We ran LDA on Co2SbAsS2 [P21] (+1% uniaxial strain along [001]) and found that its strain-induced change in total energy is 1.447 meV/atom and its uniaxial stress σ (positive in tension) is 3.118 GPa.

We ran B3LYP on trigonal antimony trisulfide [P-3m1] and found that its computed minimum direct energy gap is 1.530 eV. Experimentally, Sb2S3 (Pnma) has a smallest direct gap of 1.72 eV (single crystal, direct, optical absorption).

When chalcopyrite zinc tin phosphide is calculated with PBEsol, the computed bandgap energy is 0.81 eV. When it is measured, the band gap is 1.66 eV (298 K, direct).

We ran PBEsol on CsHgBiBr3Cl3 [P1] (remark: doubtful: it relaxed to a cell whose proportions differ from the given one's by over 8%) and found that its softest optical mode frequency at q = 0 (negative if unstable) is 19.54 cm^-1, its mean electronic dielectric constant ε∞ is 3.433 and its n∞ (orientational average) is 1.853.

We ran M08-HX on tetragonal CaWSe4 [I4_1/a] and found that its computed bandgap energy is 3.36 eV.

We ran r2SCAN on GaAl2N3 [I-4m2] (+0.8% uniaxial strain along [100]) and found that its c lattice constant is 13.15 Å, its theoretical density is 4.251 g/cm³, its mean nearest-neighbour distance is 1.902 Å, its shortest center-to-vertex distance in the Ga coordination polyhedron is 1.949 Å, its maximum distance from Ga to its first-shell neighbors is 1.952 Å and its mean lateral strain ε_lat is -0.194 %.

We ran HSE06 on rhombohedral YSc5AlN7 [R3m] (-3% strain along [1-100], no Poisson relaxation) and found that its computed bandgap energy is 0.89 eV.

When YScIn2N4 [I4/mmm] (at 8 GPa) is calculated with HSE06, the softest optical mode frequency at q = 0 (negative if unstable) is 138.1 cm^-1.

We ran optB86b-vdW on orthorhombic dititanium oxide [Pnnm] and found that its near-Fermi-level density of states (DOS, window half-width ≈ 0.2 eV) is 0.401 states/eV per atom.

We ran r2SCAN on cubic titanium disulfide and found that its unit-cell parameter a is 9.809 Å, its theoretical density is 3.152 g/cm³ and its mean nearest-neighbour distance is 2.427 Å. Experiment gives TiS2 (C6, P-3m1) a density of 3.27 g/cm³.

We ran LDA on hexagonal cobalt carbodiimide [P6_3/mmc] (remark: doubtful: it includes the strain energy of another functional's geometry) and found that its formation energy from the elements is -0.01 eV/atom.

We ran HSE06 on L12 TaIr3 [Pm-3m] (at 2 GPa) and found that its computed bandgap energy is 0.00 eV.

When tetragonal Zr4CdGa [I422] is calculated with PBEsol, the compression modulus is 109 GPa.

We ran PBEsol on trigonal Sn2GeSi9 [P3m1] (remark: without LO-TO splitting) and found that its highest Γ-point phonon frequency is 468 cm^-1.

We ran PBEsol on Y2BiSbSe6 [Pm] and found that its electron effective mass is 0.55 m0.

We ran PBEsol+DMFT on orthorhombic CaLuRh2 [Cmmm] and found that its long-time d-shell moment in the paramagnet (maximum over sites) is 0.000 Bohr magnetons, its max. instantaneous d moment is 1.085 Bohr magnetons and its mass enhancement factor is 1.060.

When tetragonal CaSnS2 [P4/nmm] (relaxed from the Pmn2_1 phase) is calculated with vdW-DF3-opt2, the formation energy from the elements is -1.44 eV/atom.

We ran r2SCAN on Ti4PAsBiSb [P2/m] (-1.5% biaxial strain in the (001) plane) and found that its mean atomic volume is 18.9 A^3/atom.

When AgMn2TlTe4 [I-42m] is calculated with HISS, the longitudinal sound velocity vl (polycrystalline) is 3.189 km s⁻¹, the speed of sound (shear waves, polycrystal) is 1.547 km s⁻¹ and the Debye temperature (elastic) is 160.4 K.

When orthorhombic K2AuBi [Cmcm] is calculated with LDA, the compression modulus is 21 GPa.

We ran EV93 on tetragonal PrFeSi [P4/nmm] and found that its net spin moment is 0.00 μB/atom.

We ran PET-OMat-S (machine-learned potential) on cubic LiNbPtHg [F-43m] and found that its GH is 43.36 GPa, its VRH-averaged elastic modulus E is 118.0 GPa, its elastic stiffness c11 is 164.0 GPa, its elastic stiffness c12 is 129.0 GPa, its elastic stiffness c44 is 78.29 GPa and its Poisson's ratio (Hill) is 0.360.

When tetragonal Hf3ZrZn2In2 [I4mm] is calculated with r²SCAN+rVV10, the mean atomic volume is 19.4 A^3/atom.

When orthorhombic TiNbGe [Ima2] is calculated with PBEsol, the mean atomic volume is 16.2 A^3/atom.